Computed values

HfIr2In [I4/mmm] by r2SCAN+D3(BJ)+SOC (remark: doubtful: it includes the strain energy of another functional's geometry) -> ΔHf -0.8 eV atom⁻¹
Li2SrAsH [Cmcm] by LDA (remark: doubtful: it includes the strain energy of another functional's geometry) -> ΔHf -0.8 eV atom⁻¹
Fe2Co5Ge [Pbam, No. 55] by MACE-MPA-0 (machine-learned potential) -> ΔHf -0.1 eV atom⁻¹
TaRu2 [I41/amd] by WC (remark: doubtful: it includes the strain energy of another functional's geometry) -> ΔHf -0.2 eV atom⁻¹
YCuSi3 [P2/m] by PET-MAD-S 1.6 (machine-learned potential) -> ΔHf -0.5 eV atom⁻¹
ZrCd [P4/nmm] by r2SCAN+SOC -> ΔHf -0.1 eV atom⁻¹
YTi2Al4 [I4/mmm, No. 139] by rMS-RPBEl (remark: doubtful: it includes the strain energy of another functional's geometry) -> ΔHf -0.4 eV atom⁻¹
Cs2NaLiTeSe [I212121, No. 24] by LDA -> ΔHf -1.1 eV atom⁻¹
Ti3GaO [Cmcm, No. 63] by MACE-MPA-0 (machine-learned potential) -> ΔHf -1.4 eV atom⁻¹
Ni8PdAuSn2 [P-1, No. 2] by GGA-PBEsol -> ΔHf -0.1 eV atom⁻¹
BiSb3SeTe5 [Imm2, No. 44] by GGA-PBEsol -> ΔHf 0.0 eV atom⁻¹
Ca2SiGeO6 [Fm-3m] by RPA@r2SCAN -> ΔHf -2.8 eV atom⁻¹
Co8Al3Si5 [P1, No. 1] by N12 (remark: doubtful: it includes the strain energy of another functional's geometry) -> ΔHf -0.8 eV atom⁻¹
K3AgF4 [P63/mmc, No. 194] by HSE -> ΔHf -2.3 eV atom⁻¹
SiBiTe3 [P-31m, No. 162] by SevenNet-0+D3(BJ) (machine-learned potential) -> ΔHf -0.2 eV atom⁻¹
Sc4Hf3Zr3Co4 [P-1] by r2SCAN+rVV10 (remark: doubtful: it includes the strain energy of another functional's geometry) -> ΔHf -0.2 eV atom⁻¹